First-principles data

formula	space group	theory	result
Rb2PtH6	Fm-3m	MACE-MPA-0 (machine-learned potential)	G_Hill 7.27 GPa; Hill-averaged Young's modulus 19.84 GPa; elastic stiffness c11 32.41 GPa; elastic stiffness c12 20.12 GPa; elastic stiffness c44 8.14 GPa; Poisson's ratio (Voigt–Reuss–Hill average) 0.363
MgCdCl4	P2/m	PBE+D3(BJ)	G_Hill 11.20 GPa; Hill-averaged Young's modulus 28.76 GPa; Poisson's ratio (Voigt–Reuss–Hill average) 0.284
YInGaAs3	C2/m	PET-OMat-S (machine-learned potential)	G_Hill 20.96 GPa; Hill-averaged Young's modulus 56.29 GPa; Poisson's ratio (Voigt–Reuss–Hill average) 0.343; longitudinal wave speed c_L in a polycrystal 3.833 km s⁻¹; transverse sound velocity v_t of the polycrystalline aggregate 1.876 km s⁻¹; Θ_D (elastic) 220.1 K
CuZn6O7	Imm2	MACE-MPA-0 (machine-learned potential)	G_Hill 33.78 GPa; Hill-averaged Young's modulus 92.93 GPa; Poisson's ratio (Voigt–Reuss–Hill average) 0.376; longitudinal wave speed c_L in a polycrystal 5.584 km s⁻¹; transverse sound velocity v_t of the polycrystalline aggregate 2.492 km s⁻¹; Θ_D (elastic) 361.8 K